Simulation summary

Task: estimate the r2SCAN result for YNi<sub>4</sub>Sn [#65].
Answer: modulus of rigidity 66 GPa and Young's modulus 173 GPa

Q: What does r2SCAN give for CuNi<sub>2</sub>Se<sub>6</sub> [#14]?
A: The modulus of rigidity is 44 GPa and the Young's modulus is 110 GPa.

Q: What does r²SCAN+U give for NiTi<sub>11</sub>O<sub>24</sub> [#51]?
A: The modulus of rigidity is 117 GPa and the Young's modulus is 301 GPa.

Q: What does r²SCAN+U give for GaTi<sub>3</sub>O<sub>8</sub> [#12]?
A: The modulus of rigidity is 99 GPa and the Young's modulus is 258 GPa.

Q: What does r2SCAN give for W<sub>2</sub>CoGa [#129]?
A: The modulus of rigidity is 115 GPa and the Young's modulus is 293 GPa.

Task: estimate the r2SCAN result for Sr<sub>3</sub>Al<sub>2</sub>Si<sub>3</sub>O<sub>12</sub> [#230].
Answer: modulus of rigidity 96 GPa and Young's modulus 241 GPa

Q: What does r2SCAN give for Co<sub>2</sub>Ni<sub>2</sub>Ga<sub>3</sub> [#146]?
A: The modulus of rigidity is 66 GPa and the Young's modulus is 176 GPa.

Task: estimate the r2SCAN result for LiPdH2 [I41/amd].
Answer: modulus of rigidity 46 GPa and Young's modulus 118 GPa

Q: What does r2SCAN give for Sc<sub>2</sub>HfWOs<sub>4</sub> [#166]?
A: The modulus of rigidity is 128 GPa and the Young's modulus is 326 GPa.

Q: What does r2SCAN give for Mo<sub>4</sub>CdSnB<sub>4</sub> [#121]?
A: The modulus of rigidity is 104 GPa and the Young's modulus is 264 GPa.

Task: estimate the r²SCAN+rVV10 result for RhO<sub>2</sub> (rhodium dioxide) [#62].
Answer: modulus of rigidity 76 GPa and Young's modulus 191 GPa

Task: estimate the r2SCAN result for Ba2AsSe [I41/amd].
Answer: modulus of rigidity 11 GPa and Young's modulus 31 GPa

Q: What does r2SCAN give for Ti<sub>4</sub>C<sub>3</sub>N [#139]?
A: The modulus of rigidity is 211 GPa and the Young's modulus is 504 GPa.

Q: What does r2SCAN give for Mg<sub>4</sub>TeSe<sub>3</sub> [#187]?
A: The modulus of rigidity is 32 GPa and the Young's modulus is 82 GPa.

Task: estimate the r2SCAN result for Ti<sub>4</sub>Ni<sub>15</sub>Sb [#83].
Answer: modulus of rigidity 102 GPa and Young's modulus 264 GPa

Task: estimate the r²SCAN+U result for NaMn<sub>2</sub>V<sub>2</sub>(PO<sub>4</sub>)<sub>3</sub> [#15].
Answer: modulus of rigidity 40 GPa and Young's modulus 107 GPa

Q: What does r²SCAN+rVV10 give for SiS<sub>2</sub>F<sub>12</sub> [#148]?
A: The modulus of rigidity is 8 GPa and the Young's modulus is 21 GPa.

Task: estimate the r²SCAN+rVV10 result for Hg<sub>5</sub>Cd<sub>5</sub>Te<sub>2</sub>Se<sub>2</sub>S<sub>6</sub> [#82].
Answer: modulus of rigidity 14 GPa and Young's modulus 39 GPa

Task: estimate the r2SCAN result for Zr<sub>5</sub>TaC<sub>6</sub> [#12].
Answer: modulus of rigidity 190 GPa and Young's modulus 454 GPa

Q: What does r2SCAN give for Hf<sub>5</sub>CO<sub>8</sub> [#164]?
A: The modulus of rigidity is 120 GPa and the Young's modulus is 313 GPa.

Task: estimate the r²SCAN+U+rVV10 result for NaFe(CO<sub>3</sub>)(SeO<sub>3</sub>) [#146].
Answer: modulus of rigidity 42 GPa and Young's modulus 105 GPa

Task: estimate the r2SCAN result for Ir<sub>4</sub>Ga<sub>8</sub>B [#142].
Answer: modulus of rigidity 85 GPa and Young's modulus 220 GPa

Q: What does r2SCAN give for Ti<sub>12</sub>Ta<sub>8</sub>PdPt<sub>2</sub>Au<sub>9</sub>C<sub>16</sub> [#164]?
A: The modulus of rigidity is 100 GPa and the Young's modulus is 260 GPa.

Task: estimate the r2SCAN result for ScCuSi [Pnma].
Answer: modulus of rigidity 68 GPa and Young's modulus 172 GPa